Computed values

Q: What does DFT (r2SCAN) give for SmB3O6 [C2/c, no. 15]?
A: The electrons per atom (filled shells, Sm 5d) is 1.1, the band centre from the valence band top (filled shells, Sm 5d) is -3.13 eV, the electrons per atom (filled shells, B 2p) is 1.1, the band centre from the valence band top (filled shells, B 2p) is -5.43 eV, the electrons per atom (filled shells, O 2p) is 4.9 and the band centre from the valence band top (filled shells, O 2p) is -3.18 eV.

Q: What does DFT (r2SCAN) give for Ti2Ga2Al [Cmc21, no. 36]?
A: The electrons per atom (filled shells, Ti 3d) is 3.0, the band centre from the Fermi level (filled shells, Ti 3d) is -1.54 eV, the electrons per atom (filled shells, Ga 4s) is 1.1, the band centre from the Fermi level (filled shells, Ga 4s) is -6.75 eV, the electrons per atom (filled shells, Ga 4p) is 2.4 and the band centre from the Fermi level (filled shells, Ga 4p) is -3.30 eV.

Q: What does DFT (r2SCAN) give for Sc2Rh3Si5 [C2/c, no. 15]?
A: The electrons per atom (filled shells, Sc 3d) is 1.9, the band centre from the Fermi level (filled shells, Sc 3d) is -2.40 eV, the electrons per atom (filled shells, Rh 4d) is 8.4, the band centre from the Fermi level (filled shells, Rh 4d) is -3.90 eV, the electrons per atom (filled shells, Si 3p) is 2.8 and the band centre from the Fermi level (filled shells, Si 3p) is -4.41 eV.

Task: estimate the DFT (r2SCAN) result for La2Ru2Al3 [C2/m, no. 12].
Answer: electrons per atom (filled shells, La 5d) 2.2, band centre from the Fermi level (filled shells, La 5d) -2.30 eV, electrons per atom (filled shells, La 4f) 0.2, band centre from the Fermi level (filled shells, La 4f) -1.43 eV, electrons per atom (filled shells, Ru 4d) 7.6 and band centre from the Fermi level (filled shells, Ru 4d) -2.06 eV